Computed values

As measured, PtSe2 (P-3m1) has a = 3.724, c = 5.062 Å (trigonal, C6) and a density of 9.53 g/cm³. 1T-PtSe₂ in P-3m1 was studied in PBE+D3(BJ), where its a-axis lattice constant equals 3.772 Å, its lattice parameter c equals 4.817 Å, its calculated density equals 9.879 g/cm³ and its mean nearest-neighbour (NN) spacing equals 2.526 Å.
Cd4HgS2Te3 in Cm (+2% biaxial strain in the (100) plane) was studied in DFT-PBE, where its a-axis lattice constant equals 14.89 Å, its b-axis length equals 4.593 Å, its lattice parameter c equals 11.22 Å, its calculated density equals 5.584 g/cm³, its mean nearest-neighbour (NN) spacing equals 2.675 Å and its min. Hg–1NN distance equals 2.701 Å.
MgCdTe2 in P3m1 (at 4 GPa) was studied in DFT-PBEsol, where its a-axis lattice constant equals 4.446 Å, its lattice parameter c equals 7.256 Å, its calculated density equals 5.239 g/cm³, its mean nearest-neighbour (NN) spacing equals 2.714 Å, its min. Te–1NN distance equals 2.702 Å and its maximum first-shell bond length around tellurium equals 2.741 Å.
Within DFT-PBEsol, Mn2FeNi3 in Pmmm is found to have an a-axis lattice constant of 2.628 Å, a b-axis length of 3.327 Å, a lattice parameter c of 7.837 Å, a calculated density of 8.285 g/cm³, a mean nearest-neighbour (NN) spacing of 2.484 Å and a min. Fe–1NN distance of 2.469 Å.
As measured, Ti2MnO4 (Fd-3m) has a = 8.6 Å (spinel, powder) and a density of 4.37 g/cm³ (spinel, pycnometry). Within DFT-PBEsol, Ti₂MnO₄ in Fd-3m is found to have an a-axis lattice constant of 8.465 Å, a calculated density of 4.701 g/cm³, a mean nearest-neighbour (NN) spacing of 1.993 Å, a min. Mn–1NN distance of 1.975 Å and a maximum first-shell bond length around manganese of 1.975 Å.
Within DFT-r2SCAN, V₂ZrNbSi₄ in Pmm2 (at 4 GPa) is found to have an a-axis lattice constant of 3.533 Å, a b-axis length of 7.140 Å, a lattice parameter c of 4.683 Å, a calculated density of 5.600 g/cm³, a mean nearest-neighbour (NN) spacing of 2.499 Å and a min. Si–1NN distance of 2.424 Å.
Within DFT-PBE, AlFeBi₂O₆ in P4/mmm (at 8 GPa) is found to have an a-axis lattice constant of 3.756 Å, a lattice parameter c of 7.589 Å, a calculated density of 9.254 g/cm³, a mean nearest-neighbour (NN) spacing of 2.032 Å and a mean distance between the iron site and the 6 closest atoms of 1.893 Å.
Nb₂TaN₃ in I4/mmm was studied in DFT-PBEsol, where its a-axis lattice constant equals 3.097 Å, its lattice parameter c equals 13.14 Å, its calculated density equals 10.77 g/cm³ and its mean nearest-neighbour (NN) spacing equals 2.162 Å.
Within DFT-r2SCAN, PbVS₂ in P6₃/mmc (biaxial ε_∥ = -2%, (11-20) plane) is found to have an a-axis lattice constant of 3.236 Å, a lattice parameter c of 17.02 Å, a calculated density of 6.836 g/cm³, a mean nearest-neighbour (NN) spacing of 2.463 Å, a min. Pb–1NN distance of 2.846 Å and a maximum first-shell bond length around lead of 3.308 Å.
WSiC₂ in P3m1 (under uniaxial strain of -0.5% in the [11-20] direction) was studied in DFT-PBEsol, where its a-axis lattice constant equals 3.093 Å, its lattice parameter c equals 11.09 Å, its calculated density equals 8.557 g/cm³, its mean nearest-neighbour (NN) spacing equals 1.933 Å, its min. C–1NN distance equals 1.882 Å and its maximum first-shell bond length around carbon equals 2.093 Å.
CsRbFe4As4 in C2/m (no spin) was studied in DFT-PBEsol, where its a-axis lattice constant equals 15.16 Å, its b-axis length equals 3.732 Å, its lattice parameter c equals 7.459 Å, its calculated density equals 6.019 g/cm³ and its mean nearest-neighbour (NN) spacing equals 2.539 Å.
Within DFT-PBE, an atomically thin sheet of Pt₂HfSSe₅ (uniaxial Δa/a_0 = -2%, with a the shortest lattice vector) is found to have an a-axis lattice constant of 3.654 Å, a b-axis length of 18.78 Å, a mean nearest-neighbour (NN) spacing of 2.520 Å, a thickness t measured between outermost atomic centres of 3.236 Å, a min. Hf–1NN distance of 2.512 Å and a maximum first-shell bond length around hafnium of 2.770 Å.
Ni₄Pt₄GeSi₇ in Pm was studied in DFT-PBE, where its a-axis lattice constant equals 7.989 Å, its b-axis length equals 3.517 Å, its lattice parameter c equals 8.022 Å, its calculated density equals 9.507 g/cm³, its mean nearest-neighbour (NN) spacing equals 2.353 Å and its interaxial angle β in the conventional cell equals 95.49 °.
Al₃InZn₂O₈ in R-3m (at 8 GPa) was studied in DFT-r2SCAN, where its a-axis lattice constant equals 5.706 Å, its lattice parameter c equals 14.68 Å, its calculated density equals 5.472 g/cm³, its mean nearest-neighbour (NN) spacing equals 1.921 Å, its min. Zn–1NN distance equals 1.945 Å and its maximum first-shell bond length around zinc equals 2.001 Å.
Within DFT-PBEsol, AlGa₂LuS₆ in R3 (biaxial ε_∥ = +4.5%, (0001) plane) is found to have an a-axis lattice constant of 6.538 Å, a lattice parameter c of 16.31 Å, a calculated density of 4.405 g/cm³, a mean nearest-neighbour (NN) spacing of 2.440 Å, a min. Lu–1NN distance of 2.671 Å and a maximum first-shell bond length around lutetium of 2.693 Å.
LaScNiO4 in I4mm (at 4 GPa) was studied in DFT-PBEsol, where its a-axis lattice constant equals 3.646 Å, its lattice parameter c equals 11.95 Å, its calculated density equals 6.407 g/cm³, its mean nearest-neighbour (NN) spacing equals 1.968 Å, its min. Sc–1NN distance equals 2.025 Å and its maximum first-shell bond length around scandium equals 2.025 Å.
Experiment gives unstrained PbCsI3 (β, tetragonal perovskite, P4/mbm) a = 8.827, c = 6.299 Å (high-temperature phase). tetragonal PbCsI₃ (biaxial ε_∥ = -2%, (001) plane) was studied in DFT-PBE, where its a-axis lattice constant equals 8.662 Å, its lattice parameter c equals 6.577 Å, its calculated density equals 4.851 g/cm³, its mean nearest-neighbour (NN) spacing equals 3.359 Å, its min. I–1NN distance equals 3.188 Å and its maximum first-shell bond length around iodine equals 3.288 Å.
Within DFT-PBEsol, MoCrCN in P3m1 (biaxial ε_∥ = -1%, (0001) plane) is found to have an a-axis lattice constant of 2.944 Å, a lattice parameter c of 5.748 Å, a calculated density of 6.697 g/cm³, a mean nearest-neighbour (NN) spacing of 1.870 Å, a min. Cr–1NN distance of 1.812 Å and a maximum first-shell bond length around chromium of 1.885 Å.
Within DFT-PBEsol, ordered In₀.₅Ga₀.₅N in P-4m2 (under uniaxial strain of +3% in the [001] direction) is found to have an a-axis lattice constant of 3.300 Å, a lattice parameter c of 4.927 Å, a calculated density of 6.578 g/cm³, a mean nearest-neighbour (NN) spacing of 2.019 Å, a min. Ga–1NN distance of 1.976 Å and a maximum first-shell bond length around gallium of 1.976 Å.
Ga₅YN₆ in P-3m1 was studied in DFT-r2SCAN, where its a-axis lattice constant equals 3.086 Å, its lattice parameter c equals 14.95 Å, its calculated density equals 7.023 g/cm³ and its mean nearest-neighbour (NN) spacing equals 2.159 Å.
FeCo9 in Amm2 was studied in DFT-PBE, where its a-axis lattice constant equals 4.061 Å, its b-axis length equals 2.497 Å, its lattice parameter c equals 21.60 Å, its calculated density equals 8.887 g/cm³, its mean nearest-neighbour (NN) spacing equals 2.482 Å and its min. Fe–1NN distance equals 2.495 Å.
Si₂C₃ in Imma was studied in DFT-PBEsol, where its a-axis lattice constant equals 2.578 Å, its b-axis length equals 2.945 Å, its lattice parameter c equals 24.45 Å, its calculated density equals 3.300 g/cm³, its mean nearest-neighbour (NN) spacing equals 1.685 Å and its min. C–1NN distance equals 1.533 Å.
Within DFT-PBEsol, TiAl₂BaO₆ in P2₁/m is found to have an a-axis lattice constant of 5.269 Å, a b-axis length of 9.661 Å, a lattice parameter c of 5.271 Å, a calculated density of 4.150 g/cm³, a mean nearest-neighbour (NN) spacing of 1.858 Å and an interaxial angle β in the conventional cell of 91.64 °.
Within DFT-PBEsol, GaIn₂N₂As in Imm2 is found to have an a-axis lattice constant of 3.676 Å, a b-axis length of 10.72 Å, a lattice parameter c of 5.281 Å, a calculated density of 6.423 g/cm³ and a mean nearest-neighbour (NN) spacing of 2.106 Å.
Within DFT-PBEsol, Na3LiCl3I in R3m (+2% biaxial strain in the (0001) plane) is found to have an a-axis lattice constant of 4.100 Å, a lattice parameter c of 38.99 Å, a calculated density of 2.713 g/cm³, a mean nearest-neighbour (NN) spacing of 2.829 Å, a min. I–1NN distance of 3.111 Å and a maximum first-shell bond length around iodine of 3.111 Å.
NbTaO₅ in Pmm2 (biaxial ε_∥ = +1%, (100) plane) was studied in DFT-PBE, where its a-axis lattice constant equals 3.828 Å, its b-axis length equals 13.20 Å, its lattice parameter c equals 3.991 Å, its calculated density equals 5.829 g/cm³, its mean nearest-neighbour (NN) spacing equals 1.884 Å and its min. Nb–1NN distance equals 1.787 Å.
Experimentally, Co3Ta3C (Fd-3m) has a = 11.618 Å (eta (filled Ti2Ni type)). Co₃Ta₃C in Fd-3m was studied in DFT-PBE, where its a-axis lattice constant equals 11.30 Å.
GaIn₃Te₂Se₂ in F222 was studied in DFT-PBE, where its a-axis lattice constant equals 7.054 Å, its b-axis length equals 11.70 Å, its lattice parameter c equals 11.80 Å, its calculated density equals 5.643 g/cm³, its mean nearest-neighbour (NN) spacing equals 2.915 Å and its min. In–1NN distance equals 2.656 Å.
In experiments on InSb (F-43m), the density is 5.8 g/cm³. rocksalt InSb in Fm-3m was studied in DFT-r2SCAN, where its a-axis lattice constant equals 6.091 Å, its calculated density equals 6.955 g/cm³, its mean nearest-neighbour (NN) spacing equals 3.045 Å and its closest interatomic contact involving indium equals 3.045 Å.
TaCr3Si4 in R3 (+2% uniaxial strain along [0001]) was studied in DFT-PBEsol, where its a-axis lattice constant equals 6.531 Å, its lattice parameter c equals 8.404 Å, its calculated density equals 7.210 g/cm³, its mean nearest-neighbour (NN) spacing equals 2.344 Å, its min. Si–1NN distance equals 2.298 Å and its maximum first-shell bond length around silicon equals 3.063 Å.
Within PBE+D3(BJ), BiSbTe3 in Pmc21 (+1.6% biaxial strain in the (001) plane) is found to have an a-axis lattice constant of 4.343 Å, a b-axis length of 12.32 Å, a lattice parameter c of 12.32 Å, a calculated density of 7.194 g/cm³, a mean nearest-neighbour (NN) spacing of 2.960 Å and a min. Sb–1NN distance of 2.856 Å.
ScLuIn2O6 in P-3m1 (at 5 GPa) was studied in DFT-PBEsol, where its a-axis lattice constant equals 3.500 Å, its lattice parameter c equals 12.06 Å, its calculated density equals 7.077 g/cm³, its mean nearest-neighbour (NN) spacing equals 2.096 Å and its mean distance between the indium site and the 5 closest atoms equals 2.058 Å.